Simulation summary

When NiTi<sub>2</sub> (No. 227) is calculated with r2SCAN meta-GGA, the average QTAIM atomic volume of Ti is 12.4 Å3 and the average QTAIM atomic volume of Ni is 19.4 Å3.

When Rh<sub>5</sub>InS<sub>8</sub> (No. 216) is calculated with r2SCAN meta-GGA, the average QTAIM atomic volume of In is 18.9 Å3, the average QTAIM atomic volume of Rh is 15.4 Å3 and the average QTAIM atomic volume of S is 19.7 Å3.

When BaTiO3 (C2/m) is calculated with r2SCAN meta-GGA, the average QTAIM atomic volume of Ba is 25.4 Å3, the average QTAIM atomic volume of Ti is 7.8 Å3 and the average QTAIM atomic volume of O is 16.3 Å3.

We ran r2SCAN+rVV10 on La6P5 (C2/m) and found that its average QTAIM atomic volume of La is 25.9 Å3 and its average QTAIM atomic volume of P is 33.1 Å3.

We ran r2SCAN meta-GGA on La4PdAu3 (Pmm2) and found that its average QTAIM atomic volume of La is 23.7 Å3, its average QTAIM atomic volume of Pd is 28.8 Å3 and its average QTAIM atomic volume of Au is 31.4 Å3.

When Ru<sub>3</sub>VTa<sub>4</sub> (No. 47) is calculated with r2SCAN meta-GGA, the average QTAIM atomic volume of Ta is 14.5 Å3, the average QTAIM atomic volume of V is 11.4 Å3 and the average QTAIM atomic volume of Ru is 18.4 Å3.

When AuCa<sub>3</sub>Sb (No. 11) is calculated with r2SCAN+rVV10, the average QTAIM atomic volume of Ca is 16.6 Å3, the average QTAIM atomic volume of Au is 37.4 Å3 and the average QTAIM atomic volume of Sb is 58.3 Å3.

We ran r2SCAN+rVV10 on Au2SeCl2 (P-1) and found that its average QTAIM atomic volume of Au is 21.6 Å3, its average QTAIM atomic volume of Se is 20.5 Å3 and its average QTAIM atomic volume of Cl is 26.0 Å3.

We ran r2SCAN+U+rVV10 on Fe<sub>2</sub>HgCl<sub>8</sub> (No. 12) and found that its average QTAIM atomic volume of Hg is 19.9 Å3, its average QTAIM atomic volume of Fe is 11.2 Å3 and its average QTAIM atomic volume of Cl is 31.2 Å3.

When AlAu<sub>6</sub>Cu (No. 65) is calculated with r2SCAN meta-GGA, the average QTAIM atomic volume of Cu is 11.3 Å3, the average QTAIM atomic volume of Au is 19.0 Å3 and the average QTAIM atomic volume of Al is 6.8 Å3.

We ran r2SCAN meta-GGA on LaNiSb2 (I4/mmm) and found that its average QTAIM atomic volume of La is 22.7 Å3, its average QTAIM atomic volume of Ni is 14.7 Å3 and its average QTAIM atomic volume of Sb is 30.6 Å3.

We ran r2SCAN+rVV10 on CdTl<sub>2</sub>NaCl<sub>5</sub> (No. 36) and found that its average QTAIM atomic volume of Na is 9.5 Å3, its average QTAIM atomic volume of Tl is 30.6 Å3, its average QTAIM atomic volume of Cd is 16.3 Å3 and its average QTAIM atomic volume of Cl is 31.1 Å3.

We ran r2SCAN meta-GGA on Nb<sub>4</sub>SnC<sub>2</sub>Bi (No. 187) and found that its average QTAIM atomic volume of Nb is 13.9 Å3, its average QTAIM atomic volume of Sn is 24.9 Å3, its average QTAIM atomic volume of C is 12.0 Å3 and its average QTAIM atomic volume of Bi is 26.2 Å3.

When Ga<sub>2</sub>Ir<sub>2</sub>Y (No. 139) is calculated with r2SCAN meta-GGA, the average QTAIM atomic volume of Y is 15.3 Å3, the average QTAIM atomic volume of Ir is 22.2 Å3 and the average QTAIM atomic volume of Ga is 14.4 Å3.

When ordered Hg<sub>0.5</sub>Cd<sub>0.5</sub>Te<sub>0.5</sub>Se<sub>0.5</sub> (No. 160) is calculated with r2SCAN+rVV10, the average QTAIM atomic volume of Hg is 28.3 Å3, the average QTAIM atomic volume of Cd is 23.6 Å3, the average QTAIM atomic volume of Te is 39.1 Å3 and the average QTAIM atomic volume of Se is 35.1 Å3.

When K6Na2MnW6O24·12H2O (R-3m) is calculated with r2SCAN+U, the average QTAIM atomic volume of K is 19.4 Å3, the average QTAIM atomic volume of Na is 8.2 Å3, the average QTAIM atomic volume of Mn is 7.1 Å3, the average QTAIM atomic volume of W is 9.0 Å3, the average QTAIM atomic volume of O is 16.6 Å3 and the average QTAIM atomic volume of H is 1.9 Å3.

We ran r2SCAN meta-GGA on WVSi<sub>4</sub> (No. 12) and found that its average QTAIM atomic volume of V is 9.6 Å3, its average QTAIM atomic volume of W is 15.2 Å3 and its average QTAIM atomic volume of Si is 13.3 Å3.

When Ga<sub>5</sub>RhLa (No. 123) is calculated with r2SCAN meta-GGA, the average QTAIM atomic volume of La is 20.8 Å3, the average QTAIM atomic volume of Rh is 20.2 Å3 and the average QTAIM atomic volume of Ga is 19.0 Å3.

When SnNb<sub>2</sub>O<sub>6</sub> (tin niobate) (No. 160) is calculated with r2SCAN meta-GGA, the average QTAIM atomic volume of Sn is 23.5 Å3, the average QTAIM atomic volume of Nb is 9.2 Å3 and the average QTAIM atomic volume of O is 13.9 Å3.

When CoGeON (No. 123) is calculated with r2SCAN meta-GGA, the average QTAIM atomic volume of Co is 9.0 Å3, the average QTAIM atomic volume of Ge is 9.1 Å3, the average QTAIM atomic volume of O is 10.2 Å3 and the average QTAIM atomic volume of N is 10.9 Å3.

When Co<sub>2</sub>SrSi (No. 166) is calculated with r2SCAN meta-GGA, the average QTAIM atomic volume of Sr is 21.1 Å3, the average QTAIM atomic volume of Co is 17.2 Å3 and the average QTAIM atomic volume of Si is 22.1 Å3.

When TlGeI<sub>2</sub>Br (No. 108) is calculated with r2SCAN+rVV10, the average QTAIM atomic volume of Tl is 36.7 Å3, the average QTAIM atomic volume of Ge is 18.2 Å3, the average QTAIM atomic volume of I is 44.9 Å3 and the average QTAIM atomic volume of Br is 38.5 Å3.

We ran r2SCAN meta-GGA on RbCr3Se3 (P63/m) and found that its average QTAIM atomic volume of Rb is 28.5 Å3, its average QTAIM atomic volume of Cr is 13.4 Å3 and its average QTAIM atomic volume of Se is 34.0 Å3.

We ran r2SCAN meta-GGA on Zn<sub>11</sub>AuZr (No. 12) and found that its average QTAIM atomic volume of Zr is 16.7 Å3, its average QTAIM atomic volume of Au is 20.7 Å3 and its average QTAIM atomic volume of Zn is 14.3 Å3.